Simulation summary

Compound; Symmetry; System; Method; Remark; Result
CrK3O8; I-42m; Rb-on-K substitution (12-fold site), 1 of 6 replaced; DFT-PBEsol; -; substitution energy E_sub 0.10 eV
Pd14CrTe; P4/mmm; neutral antisite Cr on the Pd sublattice (site 4 of 5), 32-atom supercell, elemental reference states; DFT-HSE06; doubtful: it includes the strain energy of another functional's geometry; E_f -0.23 eV
Sn4V6Zr; C2/m; neutral antisite vanadium on the Sn sublattice (10-fold site), 33-atom supercell, elemental reference states; DFT-r2SCAN; -; E_f 1.58 eV
lanthanum diselenide (LaSe2); P21/c; -; DFT-PBEsol; -; volume per atom 25.0 Å³ per atom
GaCuZnBeS4; I-4; -; LDA+U; -; directionally averaged hole effective mass (harmonic mean) 0.430 m_e
IrCr5; P4/mmm; neutral Ir vacancy, supercell size: 24 atoms, chemical potential limit: Cr-rich; DFT-PBEsol; doubtful; E_f 2.28 eV
Fe4LaSr3O12; Im-3m; neutral antisite La on the Sr sublattice, calculated in a cell of 40 atoms; BEEF-vdW; -; "N(E) within ~0.4 eV of E_F 0.352 states/eV per atom; net μ_spin per cell 27.63 μB; maximum site-projected spin moment 2.917 μB"
CdPd2; P-1; -; DFT-r2SCAN; -; volume per atom 16.2 Å³ per atom